Calculated properties

Crystal; Space group; System; Theory; Remark; Result
amorphous Al₂O₃ film surface with an areal OH density of 7.2/nm²; -; "reaction O-H* + MoCl5 → O-MoCl4* + HCl at a full inhibitor layer of 1-octanethiol (bound by OctSH + OH* → C8H17S* + H2O; 4.5 per nm²), less one molecule per cell,, surface cell area 1.11 nm²"; rev-vdW-DF2//r2SCAN+rVV10; "not checked against measurements; one patch of a glass that a learned potential made; the slab has a lower form"; reaction energy including product desorption, relative to the separated reactants 1.18 eV
amorphous phase of In-Ga-Zn-O with 3:1:2 cation stoichiometry; -; "O atom (bonded to 2 In and 1 Zn; 3.84 Å from the defect) at interstitial H (charge -1; as H on metal; nearest metals Zn at 1.8 Å, In at 1.8 Å, Ga at 2.3 Å, Zn at 2.6 Å and In at 3.5 Å)"; DFT-r2SCAN; "such values missed their lab check; a learned potential made the glass; usually not the lowest form at this charge"; "¹⁷O quadrupolar coupling constant C_Q 4.95 MHz; asymmetry parameter η of the electric field gradient tensor 0.16"
bilayer of WSSe (S-W-Se from the bottom) on MoSe2 in AbA AbA stacking; -; stacking notation starts at the bottom, capitals mark anions, common in-plane lattice imposed on the layers; rev-vdW-DF2; "not checked against measurements; sensitive to the choice of valence shells"; "total energy relative to the AbA BcB configuration 77.95 meV per unit cell; distance from the top atomic plane of the lower layer to the bottom atomic plane of the upper layer 3.709 angstrom"
K + Nb system (two neutral atoms in free space); -; zero of energy at infinitely separated atoms, lowest electronic state obtained; scalar-relativistic ωB97M-V; not checked against measurements; "pair potential V(r) at r = 2 Å 2.245 eV; pair potential V(r) at r = 2.2 Å 0.966 eV; pair potential V(r) at r = 2.4 Å 0.250 eV; pair potential V(r) at r = 2.6 Å -0.349 eV"
0.25 ML O(hcp)/Ru(0001)-(2×2); -; C atom (bonded to 2 H, C and I) of intact adsorbed EtI, areal coverage of 0.99 per square nanometer; r2SCAN+rVV10; -; "interatomic distance between bonded C and H atoms 1.09 angstrom; interatomic distance between bonded C atoms 1.50 angstrom; interatomic distance between bonded C and I atoms 2.20 angstrom; height relative to the topmost heavy atom of the surface before adsorption 2.5 angstrom"
Sn-O bond-breaking reaction in aqueous etching of Sn silicate by the F⁻ ion (cluster model Sn(OH)₃-OSi(OH)₃); -; 3 extra explicit H2O, [etchant] = 1 M, incoming ligand coordinates to the metal first; r2SCAN-D4/SMD//B3LYP-D4; "this method missed its lab check; includes the metal's uptake of water; the metal may hold too few waters; forms with a further bridge, which can be much lower, were left out"; "Gibbs free energy of the reactant complex relative to the separated reactants at 25 °C -41.1 kJ/mol; ΔG_TS1 relative to the sum of the isolated reactants (Sn–F bond making, T = 25 °C) -25.2 kJ/mol; free-energy difference at 25 °C (first intermediate, with the bond intact and a non-water entering group attached to the metal, minus separated reactants) -78.6 kJ/mol; TS2 free energy vs. free reactants (2 H transfers, 25 °C) -58.1 kJ/mol; second-intermediate free energy referenced to the free reactants (bond not yet broken, entering group other than water bonded to the metal, 25 °C) -64.7 kJ/mol; Gibbs free energy of TS3 (Sn-O bond cleavage) relative to the separated reactants at 25 °C -45.6 kJ/mol"
clean (110) surface of molybdenum; -; full inhibitor layer of butyl(dimethylamino)dimethylsilane (bound by SiMe2(nBu)(NMe2) → SiC8H20N* + ½ H2), supercell area 1.54 nm², surface density 2.0 molecules per nm²; r2SCAN+rVV10; -; "⟨d(C–Mo)⟩ for bonds to the surface 2.37 angstrom; ⟨d(N–Mo)⟩ for bonds to the surface 2.41 angstrom; mean fragment charge (Bader) for the largest adsorbed piece of a molecule -0.70 e; Δμz of the cell relative to the uninhibited surface, with z along the outward normal and positive meaning positive end outward 1.65 e Å"
F dopant at the O site of amorphous Ga-Zn-O with cation ratio Ga:Zn = 1:2; -; site: O, original coordination: 4 Zn (1.96, 1.97, 1.99, 2.00 Å); DD-PBE0; "a learned potential made the glass; not checked against measurements; one site in one model"; (+1/-1) defect level below the bottom of the conduction band 0.11 eV
w-Al₀.₆₇Sc₀.₃₃N with 6.25% Si and 2.08% compensating vacancies on the cation sublattice; -; fully relaxed, single Al₂₈Sc₁₆Si₃N₄₈ SQS; r2SCAN+rVV10; -; "volume/cation 22.90 Å^3; lattice constant ratio (c/a) 1.545; ū (cell-averaged internal parameter) 0.3947"
the reaction TiCpCl* → Ti(Cp)* + Cl* on Al-terminated γ-TiAl(110); -; -; r2SCAN+rVV10//rev-vdW-DF2; "this method puts whole depositions too far uphill; the energy of spin polarization is rev-vdW-DF2's; the slab's lower magnetic state isn't used"; ΔE of reaction with adsorbates at infinite separation 0.34 eV
δ-ZnCl2(100); -; reaction Zn* + 2 Cl* + CH3OH(g) → Zn vacancy + ZnCl(OCH3)(g) + HCl(g) at a top Zn atom (originally bonded to 4 Cl), 1.82 nm² cell; RPBE//r2SCAN+rVV10; r2SCAN+rVV10 missed its lab check on which materials etch; overall energy of reaction per atom etched 2.18 eV
amorphous phase of In-Ga-Zn-O with 2:1:1 cation stoichiometry; -; "O atom (bonded to 2 In and 1 Zn; 3.31 Å from the defect) at an O vacancy holding two H (charge 0; as two H on metals; the missing O was bonded to 1 In, 1 Ga and 2 Zn; nearest metals In at 1.9 Å, Ga at 2.0 Å, Zn at 2.1 Å, Zn at 2.2 Å and Zn at 3.6 Å)"; DFT-r2SCAN; "such values missed their lab check; a learned potential made the glass"; "¹⁷O quadrupolar coupling constant C_Q 4.44 MHz; asymmetry parameter η of the electric field gradient tensor 0.14"
amorphous In-Zn-O with In:Zn = 1:3; -; Zn atom (bonded to 5 O at 1.95 to 2.20 Å), pristine structure from quench run 3; r2SCAN with semicore states; "such values missed their lab check; a learned potential made the glass"; ⁶⁷Zn NQCC (C_Q) -17.6 MHz
wurtzite GaN; P63mc; B on Ga's site next to B on Ga's site, charge +1, spin 1/2, about C1 symmetry, nucleus: Ga with 4 N at 1.93 to 1.99 Å, 4.36 Å from the atom with the most spin; r2SCAN on HSE06 geometries; -; "e²qQ/h for ⁶⁹Ga 9.11 MHz; spin density integrated over the atom's Voronoi cell 0.014 electrons"
gaseous AlH2(NH2); -; name: amidodihydridoaluminium; r2SCAN-D4//ωB97X-D3(BJ); "not checked against measurements; the ion is at best metastable"; "adiabatic electron affinity EA_ad 0.00 eV; VDE (anion) 0.61 eV"
gas-phase dissociative ionization e⁻ + GaMe2(OEt) → GaMe(OEt) + CH3⁺ + 2 e⁻; -; -; B2GP-PLYP-D3(BJ)//ωB97X-D3(BJ); not checked against measurements; thermodynamic threshold (T = 0 K) 12.91 eV
amorphous SiO2 with 4.1 OH per nm²; -; "bis(ethylcyclopentadienyl)ruthenium adsorbed on a full inhibitor layer of 2,2,6,6-tetramethyl-3,5-heptanedione (enol) (bound by Hthd + OH* → C11H19O2* + H2O; 1.4 per nm²), 1.45 nm² cell"; optB88-vdW//r2SCAN+rVV10; "not checked against measurements; one patch of a glass that a learned potential made; the reference layer relaxed to a lower form; the slab has a lower form"; adsorption energy for molecular (undissociated) adsorption, negative if favourable -1.19 eV
Ga dangling bond (two As and one O neighbours) near the interface of Al₂O₃ on Ga-terminated GaAs(001); -; 0.8 Å into the GaAs from interface 1, the upper cation-terminated (001) face of GaAs against Al2O3, total charge 0, reaction: Ga• + H2 → Ga-H + H; DFT-r2SCAN; "one path at one site in one model; the released atom ends up bonded, not free; the H2 is bound to the site; not checked against measurements"; "activation energy of the forward reaction 0.67 eV; reverse energy barrier 0.81 eV; energy difference between final and initial states, E_f − Ei -0.14 eV"
diamond cubic Si; Fd-3m; Ge on Si's site next to interstitial N, charge 0, spin 1/2, about Cs symmetry, nucleus: Ge with 4 Si at 2.41 to 2.49 Å, part of the defect, 3.98 Å from the atom with the most spin; DFT-HSE06; the isotropic part lacks core polarization; "smallest-magnitude principal value of the ⁷³Ge hyperfine tensor -0.01 MHz; germanium-73 hyperfine tensor eigenvalue with the middle absolute value -0.04 MHz; principal component of A(⁷³Ge) with the largest absolute value 0.08 MHz"
aqueous [WO3(OH)]⁻; -; tetrahedral, singlet; B3LYP-D4/C-PCM with no outer waters; -; "bond length R(W–O_oxo) 1.764 angstrom; r(W-OH) 1.920 angstrom"
K + La system (two neutral atoms in free space); -; lowest electronic state found, head-on collision, vs. center-of-mass energy; scalar-relativistic CCSD(T); "not checked against measurements; less sure, as one determinant describes the pair poorly"; distance of closest approach r0 at E = 3000 eV 0.4168 angstrom
gaseous NOI; -; name: iodooxonitrogen; ωB97M-V//ωB97X-D3(BJ); -; "I 5p AO contribution to the ionized MO (vertical ionization) 96 %; root-mean-square (RMS) radius of the orbital from which the electron is removed in vertical ionization 1.5 angstrom"
rock salt magnesium oxide; -; substitutional Nb on the Mg site (Nb_Mg), ground-state structure at each charge state q; DD-r2SCAN; "the supercell may bias an open shell's anisotropy; not checked against measurements"; "lowest diagonal component of the elastic dipole tensor in its principal axes, for charge state +2 and a Fermi level at the valence band edge (positive if it swells the crystal) 7.8 eV; intermediate principal component of the defect elastic dipole in charge state +2, Fermi energy at the valence-band maximum, positive for a defect that expands the host 9.9 eV; most positive principal value of the elastic dipole tensor for charge state +2, Fermi level pinned at the VBM (positive for an expansive defect) 9.9 eV"
SiHI₂ adsorbed on the Si-terminated Mo₃Si(110) surface; -; -; rev-vdW-DF2; "this method missed its lab check; some starts fell apart, so it may be short-lived"; formation energy (gas-phase references: HI, SiH₄, H₂) -3.33 eV
gas-phase ligand exchange NbH3Cp2 + SiH3N(CH3)2 → NbH2(N(CH3)2)Cp2 + SiH4; -; -; ωB97X-D3(BJ); -; "ΔS_rxn at 298 K and 1 bar -30.7 J/(mol K); zero-point vibrational energy contribution to the heat of reaction -4.5 kJ/mol"
gas-phase dissociative electron attachment e⁻ + SiMe2I → SiMe2⁻ + I; -; -; B2GP-PLYP-D3(BJ)//ωB97X-D3(BJ); not checked against measurements; thermodynamic threshold (T = 0 K) 2.01 eV
*CH₂CH → *CH₂C + *H on TaSi₂(101̄2) (Si-terminated); -; -; optB88-vdW//rev-vdW-DF2; the same calculation in rev-vdW-DF2 missed its lab check; transition-state energy relative to the adsorbed reactant 0.80 eV
amorphous In-Ga-O with In:Ga = 1:1; -; "In atom (neighbours O at 2.07, 2.10, 2.15, 2.21 and 2.21 Å; nearest metal Ga at 3.15 Å; 2.45 Å from the defect) at an O vacancy (charge +1; the missing O was bonded to 3 In and 1 Ga; nearest metals Ga at 2.1 Å, In at 2.1 Å, In at 2.3 Å, In at 2.5 Å and Ga at 3.3 Å)"; DFT-r2SCAN; "not checked against measurements; a learned potential made the glass; this method's Ga and In couplings were 30 to 70% too small in two measured radicals; the isotropic part lacks core polarization; this form is never the stable one in HSE06"; "a_iso(¹¹⁵In) 210 MHz; ¹¹⁵In hyperfine interaction along the principal axis of weakest coupling 204 MHz; A_mid(¹¹⁵In) (hyperfine principal value of intermediate magnitude) 206 MHz; ¹¹⁵In hyperfine interaction along the principal axis of strongest coupling 220 MHz"
β-silicon nitride; P6₃/m; substitutional Mn on the Si site (Mn_Si), charge -1, spin 2, about Cs symmetry, nucleus: Si with 4 N at 1.67 to 1.75 Å, 3.08 Å from the atom with the most spin, mean of 4 alike; DD-PBE0 on HSE06 geometries; the isotropic part lacks core polarization; "²⁹Si a_iso -4.36 MHz; axial spin-dipolar term b of the ²⁹Si A-tensor (A∥ = a_iso + 2b) -0.56 MHz"
the gas-phase dissociative ionization e⁻ + BiBr → Bi⁺ + Br + 2 e⁻; -; -; r2SCAN-D4//ωB97X-D3(BJ); "not checked against measurements; an atom's spin-orbit lowering may be too small"; thermodynamic threshold (T = 0 K) 10.23 eV
stepped 4H-SiC(0001̄) surface with bilayer steps, H-terminated except at the reaction site; -; "reaction SiHCl(g) → SiHCl* (addition to dangling bonds; one Si atom bonds to the bare site) at a bare Si atom at a step's edge, neighbouring Si atom carrying H, lateral cell area 2.62 nm²"; r2SCAN+rVV10; -; ZPE correction to the reaction energy, separated reactants → product 0.08 eV
F dopant at the O site of amorphous In-Ga-O with cation ratio In:Ga = 3:1; -; charge -1, as a fluoride ion, with two electrons trapped near it, with F bonded to Ga at 1.85 Å, In at 2.15 Å; DFT-r2SCAN; "a learned potential made the glass; in a larger cell the conduction band may take its electrons"; "highest harmonic frequency from a partial Hessian of the defect atoms only 500 cm⁻¹; QTAIM charge of that F atom -0.79 e"